DFT results

GaAl6P2As5 [Imm2, #44]
functional: PET-OMAD-S (machine-learned potential)
Hill-averaged shear modulus GH: 37.96 GPa
Hill-averaged Young's modulus: 96.62 GPa
VRH Poisson's ratio: 0.273
empirical-model Hv: 5.732 GPa
speed of sound (longitudinal, polycrystalline): 5.824 km/s
polycrystalline transverse sound velocity: 3.256 km/s